Calculated properties

Sc1 Se3 Si1 (space group R-3, #148), 2D slab, 2L
functional: r2SCAN
calculated band gap: 1.56 eV

Al2 As1 In2 Sb3 (010) surface (space group P1, #1), 11.0 Å thick
functional: optPBE-vdW
ionization potential: 4.91 eV

Ga3 Pd1 Sc4 (110) surface (space group P4/mmm, #123), 4.7 Å thick
functional: HSE06
density of states within about 0.2 eV of the Fermi level: 0.905 states/eV per atom

rock-salt PbSe, neutral Se vacancy, 32-atom host supercell, Pb-rich regime
functional: MACE-MPA-0 (machine-learned potential)
defect formation energy: 0.85 eV

B20 RuSi, Mn dopant on a Si site, 1 in every 16 substituted
functional: r2SCAN0
net spin moment of the cell: 3 μB
largest spin moment on one atom: 4.064 μB

Ir5 V1 (space group Cmmm, #65)
functional: PBEsol
density of states within about 0.2 eV of the Fermi level: 0.635 states/eV per atom

Mg3 O6 W1 (space group P21/c, #14), Ta dopant on a W site, 1 in every 4 substituted
functional: HSE06
calculated widest gap near the Fermi level: 3.967 eV
calculated gap between filled and empty levels: 0.239 eV
net spin moment of the cell: 1 μB
largest spin moment on one atom: 0.261 μB

ordered GaP0.5Sb0.5, (010) slab, thickness ≈ 7 Å, indexed as {11-20} in the underlying hexagonal cell, B substituted for the outermost Ga
functional: PBEsol
density of states within about 0.2 eV of the Fermi level: 0.336 states/eV per atom

AuGa2Se4 (space group P-42m), neutral Se vacancy, 28-atom cell, from the pure elements
functional: r2SCAN+SOC
remark: doubtful: it includes the strain energy of another functional's geometry
defect formation energy: 1.27 eV

Cd1 O5 Sr4 (space group C2/m, #12)
functional: PBEsol
volume: 16.1 Å³ per atom

Ce1 Co1 Sb2 (space group P4/nmm, #129)
functional: r2SCAN+SOC
remark: doubtful
density of states within about 0.2 eV of the Fermi level: 0.886 states/eV per atom
largest spin moment on one atom: 1.349 μB
largest orbital moment on one atom, in size: 0.235 μB

Ga1 In3 Se3 Te1 (space group R3m, #160), Si dopant on a Ga site, 1 in every 4 substituted
functional: rVV10
calculated gap between filled and empty levels: 0.000 eV